Compound, Space group, Method, Density [g cm⁻³], Decomposition energy ΔEd (compound minus competing phases) [meV/atom], Cohesive energy per atom [eV/atom]
VBa2NaO5, Cc, r²SCAN, 4.73, 32, 5.46